Computed values

| Formula | Space group | System | Method | Remark | Result |
|---|---|---|---|---|---|
| otherwise Cl-covered Si(001)-2×1 | - | reaction GeH4(g) → GeH3* + H* (dissociative adsorption) at the two atoms of one dimer (bare Si and bare Si), 2.36 nm² cell | transition-state theory on HSE06-D3(BJ)//r2SCAN+rVV10 with a ωB97M-V cluster correction | r2SCAN+rVV10 missed its lab check on barriers | log10 of the rate constant in s⁻¹ from the adsorbed state at 800 °C 10.6; log10 of the rate constant in s⁻¹ from the adsorbed state at 1000 °C 10.9 |
| free-standing (111) slab of nonpolar orthorhombic (Pbcn) ZrO2 with 5 cation layers | - | hkl in the 5.0 × 5.6 × 5.2 Å cell setting, 2 H2O/48 Å² adsorbed on each face | LDA on r2SCAN+rVV10 geometries | not checked against measurements | parent bulk phase energy with the monoclinic (P21/c) bulk set to zero 198.1 meV per cation |
| wurtzite BeO | P63mc, #186 | interstitial fluorine (F_i) diffusion, path: the lowest for long-range travel within one plane, charge -1 | DFT (r2SCAN) | a rival form or path lies close; not checked against measurements | pressure derivative of the migration barrier, dE_m/dP 1.7 Å³; slope of migration energy vs. tensile biaxial strain in the (001) plane 83 meV/%; lower limit over orientations of the slope of hopping barrier versus tensile strain, uniaxial loading along [100] 31 meV/%; maximum strain derivative of the migration barrier over orientations, uniaxial stress along [100] (tensile strain positive) 33 meV/% |
| Ta4N3 | I4/mmm, #139 | substitutional nickel on the tantalum site, ordered phase, most stable inequivalent site, chemical-potential limits set by the elemental phases or by vacancies forming spontaneously, no other compounds considered | DFT (r2SCAN) | not checked against measurements | E_sol(Ni), Ta-rich, μ_Ni = E_bulk(Ni) 1.02 eV; E_sol(Ni), N-rich, μ_Ni = E_bulk(Ni) 0.73 eV |
| amorphous In-Ga-Zn oxide (In:Ga:Zn = 10:1:1) | - | In atom (neighbours O at 2.08, 2.10, 2.19, 2.19 and 2.20 Å; nearest metal Ga at 3.08 Å; 1.92 Å from the defect) at an O vacancy (charge +2; the missing O was bonded to 3 In; nearest metals In at 1.9 Å, In at 2.2 Å, In at 2.6 Å, In at 3.5 Å and In at 3.7 Å) | LAK on r2SCAN geometries | such values missed their lab check, which had only other elements; a learned potential made the glass; the structure isn't a minimum in HSE06; includes a lasting rearrangement of the glass | ¹¹⁵In quadrupolar coupling constant C_Q -280 MHz; EFG tensor asymmetry 0.62 |
| amorphous In-Ga oxide (In:Ga = 1:2) | - | Ga atom (neighbours O at 1.92, 1.96, 1.98, 2.00, 2.00 and 2.05 Å; nearest metal Ga at 2.86 Å; 4.53 Å from the defect) at an O vacancy (charge +1; the missing O was bonded to 2 In and 1 Ga; nearest metals Ga at 1.9 Å, In at 2.1 Å, In at 2.7 Å, Ga at 3.5 Å and Ga at 3.5 Å) | DFT (r2SCAN) | a learned potential made the glass; this form is never the stable one in HSE06 | s-orbital spin population in the atom's PAW sphere 0.002 electrons; atomic p spin population (PAW sphere) 0.000 electrons; local d spin magnetization in the PAW sphere 0.000 electrons |
| [Fe(NH3)4(H2O)2]²⁺ complex in water | - | octahedral coordination, spin multiplicity 5 | ωB97M-V/SMD//B3LYP-D4 with 12 explicit outer waters | a species may have a lower form | net IAO charge on the outer-sphere waters 0.30 e |
| loss of one H atom from adsorbed CH3NHCH2CH to the Ni(111) surface, leaving CH3NHCH2C* and H* | - | - | optB88-vdW//rev-vdW-DF2 | not checked against measurements | ΔE_rxn (species adsorbed separately) -0.21 eV |